Simulation summary

the aqueous equilibrium [SiO(OH)3]⁻ + C4H6O5 ⇌ [Si(C4H4O5)(OH)3]⁻ + H2O (ligand, in any protonation state: L-malate) was studied in ωB97M-V/SMD//B3LYP-D4 with 12 explicit outer waters (remark: not checked against measurements, and ωB97M-V/SMD's mean absolute error on binding constants is 1.8 log units), where its log K at 25 °C equals 4.7 and its standard Gibbs free energy change for the reaction at 25 °C equals -27.1 kJ mol⁻¹.

Within r²SCAN-D4/SMD//B3LYP-D4 with no outer waters, the aqueous-phase conversion of [AsO<sub>2</sub>(OH)<sub>2</sub>]⁻ to [AsO<sub>2</sub>(C<sub>2</sub>H<sub>3</sub>O<sub>2</sub>)(OH)]⁻ by C<sub>2</sub>H<sub>4</sub>O<sub>2</sub> with release of H<sub>2</sub>O (ligand, in any protonation state: acetate) (remark: not checked against measurements, and ωB97M-V/SMD's mean absolute error on binding constants is 8.1 log units) is found to have a log K at 25 °C of -3.6.

Within ωB97M-V/SMD//B3LYP-D4 with no outer waters, the aqueous-phase ligand substitution step [Hf(OH)<sub>2</sub>(H<sub>2</sub>O)<sub>6</sub>]²⁺ + NH<sub>3</sub> ⇄ [Hf(NH<sub>3</sub>)(OH)<sub>2</sub>(H<sub>2</sub>O)<sub>5</sub>]²⁺ + H<sub>2</sub>O (remark: not checked against measurements, and ωB97M-V/SMD's mean absolute error on binding constants is 8.1 log units) is found to have a log K at 25 °C of 2.8 and a standard Gibbs free energy change for the reaction at 25 °C of -16.1 kJ mol⁻¹.

Within ωB97M-V/C-PCM//B3LYP-D4 with no outer waters and a literature proton hydration energy, the ligand exchange [TaO(OH)<sub>3</sub>(H<sub>2</sub>O)<sub>2</sub>] + Cl⁻ + H⁺ ⇌ [TaCl(OH)<sub>4</sub>(H<sub>2</sub>O)] + H<sub>2</sub>O in water (remark: not checked against measurements, and ωB97M-V/SMD's mean absolute error on binding constants is 8.1 log units) is found to have a log K at 25 °C of 6.2.

the aqueous equilibrium [Hf(OH)4(H2O)2] + CH4N2O ⇌ [Hf(CH4N2O)(OH)4(H2O)] + H2O (ligand, in any protonation state: urea) was studied in ωB97M-V/SMD//B3LYP-D4 with no outer waters (remark: not checked against measurements, and ωB97M-V/SMD's mean absolute error on binding constants is 8.1 log units), where its log K at 25 °C equals 1.9 and its standard Gibbs free energy change for the reaction at 25 °C equals -11.0 kJ mol⁻¹.

Within ωB97M-V/C-PCM//B3LYP-D4 with no outer waters, the substitution step from [Zr(OH)<sub>4</sub>(H<sub>2</sub>O)<sub>2</sub>] + HNO<sub>2</sub> to [Zr(NO<sub>2</sub>)(OH)<sub>3</sub>(H<sub>2</sub>O)<sub>2</sub>] + H<sub>2</sub>O in water (ligand, in any protonation state: nitrite) (remark: not checked against measurements, and ωB97M-V/SMD's mean absolute error on binding constants is 8.1 log units) is found to have a log K at 25 °C of 2.4.

the aqueous equilibrium [AsCl2(OH)] + Cl⁻ + H⁺ ⇌ [AsCl3] + H2O was studied in ωB97M-V/SMD//B3LYP-D4 with no outer waters and a literature proton hydration energy (remark: not checked against measurements, and ωB97M-V/SMD's mean absolute error on binding constants is 8.1 log units), where its log K at 25 °C equals -0.6 and its standard Gibbs free energy change for the reaction at 25 °C equals 3.2 kJ mol⁻¹.

Within LC-ωPBE-D3(BJ)/SMD//B3LYP-D4 with no outer waters, the aqueous equilibrium [WF4(OH)(H2O)] + HF ⇌ [WF5(H2O)] + H2O (remark: not checked against measurements, and ωB97M-V/SMD's mean absolute error on binding constants is 8.1 log units) is found to have a log K at 25 °C of 2.1.

the formation of [TaOCl(OH)<sub>3</sub>(H<sub>2</sub>O)]⁻ from [TaO(OH)<sub>4</sub>(H<sub>2</sub>O)]⁻, Cl⁻ and H⁺ in aqueous solution with release of H<sub>2</sub>O was studied in ωB97M-V/SMD//B3LYP-D4 with no outer waters and a literature proton hydration energy (remark: not checked against measurements, and ωB97M-V/SMD's mean absolute error on binding constants is 8.1 log units), where its log K at 25 °C equals 8.8 and its standard Gibbs free energy change for the reaction at 25 °C equals -50.0 kJ mol⁻¹.

the aqueous equilibrium [SiF(OH)3] + HF ⇌ [SiF2(OH)2(H2O)] was studied in PBE0-D3(BJ)/SMD//B3LYP-D4 with 12 explicit outer waters (remark: not checked against measurements, and ωB97M-V/SMD's mean absolute error on binding constants is 1.8 log units), where its log K at 25 °C equals -1.8.

the aqueous-phase ligand substitution step [RuO(H<sub>2</sub>O)<sub>5</sub>]²⁺ + HF ⇄ [RuF(OH)(H<sub>2</sub>O)<sub>4</sub>]²⁺ + H<sub>2</sub>O was studied in PBE0-D3(BJ)/SMD//B3LYP-D4 with no outer waters (remark: not checked against measurements, and ωB97M-V/SMD's mean absolute error on binding constants is 8.1 log units), where its log K at 25 °C equals -1.7.

Within r²SCAN-D4/SMD//B3LYP-D4 with no outer waters, the aqueous-phase complexation reaction TaO(OH)<sub>3</sub>(H<sub>2</sub>O)<sub>2</sub> + C<sub>3</sub>H<sub>7</sub>NO<sub>3</sub> ⇌ Ta(C<sub>3</sub>H<sub>6</sub>NO<sub>3</sub>)(OH)<sub>4</sub> + 2 H<sub>2</sub>O (ligand, in any protonation state: L-serinate) (remark: not checked against measurements, and ωB97M-V/SMD's mean absolute error on binding constants is 8.1 log units) is found to have a log K at 25 °C of 7.7.